DFT results

According to r2SCAN, tin substituted for tungsten at the (114)[1-10] symmetrical tilt grain boundary in C11b-structured WSi2 (W substitutional site, 0.6 Å off the boundary plane, 1 solute/0.82 nm²) (remark: not checked against measurements) has an energy change on moving the solute from a substitutional site in bulk WSi2 to the segregation site of -2.55 eV. At the PBEsol level, Ti substituting for Si at the coincidence interface of tetragonal WSi2(110) with N-terminated TiN(111) (areal solute density 1/0.71 nm⁻², commensurate 4:9 surface cells, θ = 0.2°, ε(TiN) = 1.2%, 0.4%) (remark: not checked against measurements; an idealized interface, with no sites tried inside the TiN; the solute relaxes over 1 Å off that site) shows an E_seg at the most stable segregation site, relative to a substitutional site in bulk WSi2 (negative if bound) of -2.59 eV. At the r2SCAN level, an W-site Mn substitution at the coincidence interface joining tetragonal WSi2(110) to Si-terminated 3C-SiC(111) (most compressed W site, solute density 1/0.71 nm⁻², coincidence cell 4:9, twist 0.2°, ε(SiC) = -1.7%, -2.5%) (remark: not checked against measurements; an idealized interface, with no sites tried inside the SiC) shows an energy change on moving the solute from a substitutional site in bulk WSi2 to the segregation site of -1.08 eV.